Calculated properties

r²SCAN+rVV10 gives an unsupported 16-cation-layer (101) slab cleaved from ferroelectric o-HfO2 (Pca21) (bulk polarization along c, pristine surfaces, named by the polarization of the unrelaxed slab) (remark: not checked against measurements; the film left that phase as it relaxed, and what it became depends on the search; the phase may yet survive in DFT; a lower form may have been missed) an effective coordination number CN_eff for cation plane 13, starting from the surface with positive polarization charge of 6.8, an effective coordination number CN_eff for cation plane 14, starting from the surface with positive polarization charge of 6.9, an effective coordination number CN_eff for cation plane 15, starting from the surface with positive polarization charge of 6.7 and an effective coordination number CN_eff for cation plane 16, starting from the surface with positive polarization charge of 5.3.